tetragonal Sr3Ga2Cu2O5Se2 (I4/mmm), +1% uniaxial deformation along [100], cell otherwise fixed; SevenNet-l3i5 (machine-learned potential); strain energy per atom: 0.661 meV per atom; axial stress under uniaxial loading (tensile positive): 1.357 GPa
orthorhombic Pt5Cu2Al7 (Cmmm), (001)-plane biaxial strain: -0.8%; SOGGA (remark: doubtful); strain energy per atom: 1.112 meV per atom
tetragonal SnCd2S2Se (I4mm), (110)-plane biaxial strain: +0.75%; SevenNet-0 (machine-learned potential) (remark: doubtful: it relaxed to a cell whose proportions differ from the given one's by over 8%); strain energy per atom: 0.577 meV per atom; mean biaxial stress (tension positive): 0.502 GPa
rhombohedral ordered In0.6Al0.4P0.4Sb0.6 (R3m), +2.4% uniaxial deformation along [1-100], cell otherwise fixed; r²SCAN; strain energy per atom: 5.057 meV per atom; axial stress under uniaxial loading (tensile positive): 2.301 GPa
tetragonal Ag3In2Sn2 (I4mm), (001)-plane biaxial strain: -1%; PET-OMat-S (machine-learned potential); strain energy per atom: 0.418 meV per atom; mean biaxial stress (tension positive): -0.286 GPa
tetragonal CaTiO3 (I4/mcm), +2.4% uniaxial strain along [100], other dimensions held; GGA-PBEsol; strain energy per atom: 5.253 meV per atom; axial stress under uniaxial loading (tensile positive): 6.673 GPa
MoNi4 (I4/m), +0.75% uniaxial strain along [110]; PET-OMat-S (machine-learned potential); strain energy per atom: 0.386 meV per atom; axial stress under uniaxial loading (tensile positive): 1.465 GPa
rhombohedral CdGa4Sb4S (R3m), +0.8% uniaxial deformation along [11-20]; GGA-PBEsol; strain energy per atom: 0.342 meV per atom; axial stress under uniaxial loading (tensile positive): 0.590 GPa